Hf₂Zr₃N₅ [C2/m], (1 0 0) slab, t_film = 9.3 Å; GGA-PBEsol; density of states within about 0.2 eV of the Fermi level: 0.311 states/eV per atom
Ge₂WCrTe₆ [R3], sheet, N = 2 layers; vdW-DF-cx; density of states within about 0.2 eV of the Fermi level: 0.763 states/eV per atom; spin polarisation near the Fermi level: 1.20 %; largest spin moment on one atom: 3.256 μB
cobalt metal, (0001) film, about 10 Å thick, with iridium in place of the outermost cobalt; GGA-PBEsol; density of states within about 0.2 eV of the Fermi level: 1.100 states/eV per atom; spin polarisation near the Fermi level: -31.91 %; largest spin moment on one atom: 1.793 μB
AgSn₂ [Fm3̄m], (1 1 1) slab, t_film = 15.7 Å; optB86b-vdW (remark: doubtful); density of states within about 0.2 eV of the Fermi level: 0.597 states/eV per atom
SnSTe [Pm], sheet, N = 2 layers; PBE+D3(BJ); density of states within about 0.2 eV of the Fermi level: 0.325 states/eV per atom
hcp rhenium [P6₃/mmc], (112̄0) slab, t_film = 5.5 Å; r²SCAN; density of states within about 0.2 eV of the Fermi level: 0.893 states/eV per atom
PdAu [P6̄m2], (112̄0) slab, t_film = 5.6 Å; GGA-PBE (remark: doubtful); density of states within about 0.2 eV of the Fermi level: 0.943 states/eV per atom
Zr₃CN [R3̄], (0001) slab, t_film = 21.1 Å; GGA-PBE; density of states within about 0.2 eV of the Fermi level: 0.688 states/eV per atom
PtNiAl₂ [I4/mmm]; r²SCAN; density of states within about 0.2 eV of the Fermi level: 0.398 states/eV per atom
Co3Ge2 [P-6m2], (11-20) surface, 7.8 Å film; GGA-PBE; density of states within about 0.2 eV of the Fermi level: 1.026 states/eV per atom; spin polarisation near the Fermi level: -33.87 %; largest spin moment on one atom: 0.961 μB
1T-TiSe2 [P-3m1], sheet, 1 layer; DFT-LDA; density of states within about 0.2 eV of the Fermi level: 0.323 states/eV per atom
CaPd₂As₂, (100) film, slab thickness of about 9 Å, indexed in the ordered cell, As atoms nearest the surface replaced with P; r²SCAN (remark: doubtful); density of states within about 0.2 eV of the Fermi level: 0.479 states/eV per atom
TiMoN₂ [P3̄m1], (101̄0) slab, t_film = 7.4 Å; GGA-PBEsol; density of states within about 0.2 eV of the Fermi level: 0.561 states/eV per atom
aluminium, (0 0 1) slab, t_film = 6.0 Å; WC (remark: doubtful); density of states within about 0.2 eV of the Fermi level: 0.375 states/eV per atom
LiMgPdHg [F4̄3m], (1 1 0) slab, t_film = 4.6 Å; GGA-PBE; density of states within about 0.2 eV of the Fermi level: 0.318 states/eV per atom
Ti₂Si₃Ge [C2], (1 0 0) slab, t_film = 6.4 Å; GGA-PBE; density of states within about 0.2 eV of the Fermi level: 0.658 states/eV per atom